DFT results

Ni₂Sn [I4/mmm]; r2SCAN; density 9.18 g/cm³; formation energy ΔEcp relative to the most competing phases 91 meV per atom; electronic density of states at the Fermi level N(EF) 0.68 per eV per atom
VCoB [Pnma]; PBEsol; density 7.24 g/cm³; formation energy ΔEcp relative to the most competing phases 7 meV per atom; electronic density of states at the Fermi level N(EF) 0.93 per eV per atom
YHfAu₆ [P4mm]; r2SCAN; density 15.72 g/cm³; cohesive energy 4.44 eV per atom; electronic density of states at the Fermi level N(EF) 0.321 per eV per atom
Pb₃O₅ [Cmce]; r2SCAN; density 9.55 g/cm³; formation energy ΔEcp relative to the most competing phases 53 meV per atom; cohesive energy 3.83 eV per atom
Tl₂₃Cu₈MoBr₄₈ [P-1]; r2SCAN+U+rVV10; density 6.51 g/cm³; formation energy ΔEcp relative to the most competing phases 16 meV per atom
Ta₂Re₂C₂N [P6₃/mmc]; r2SCAN; density 16.25 g/cm³; formation energy ΔEcp relative to the most competing phases 110 meV per atom; cohesive energy 7.74 eV per atom; electronic density of states at the Fermi level N(EF) 0.27 per eV per atom
Co2Pt9 [P-3m1]; r2SCAN; density 19.26 g/cm³; formation energy ΔEcp relative to the most competing phases 58 meV per atom; cohesive energy 5.56 eV per atom; electronic density of states at the Fermi level N(EF) 1.19 per eV per atom
SnIrBr₅ [P2₁/c], without spin polarization; r2SCAN; density 4.85 g/cm³